First-principles data

FeSO4 in Pnma was studied in r2SCAN+U, where its formation energy equals -1.64 eV/atom. In the lab, FeSO4 (phase not stated) shows a formation enthalpy of -928.4 kJ/mol (298 K).
Within r2SCAN+D4, Bi2TeSe5 in P21/m is found to have a formation energy of -0.19 eV/atom.
Y3MgIn2 in P-3m1 was studied in r2SCAN, where its formation energy equals -0.51 eV/atom.
Within HSE06, scheelite-type samarium orthoarsenate is found to have a formation energy of -2.47 eV/atom.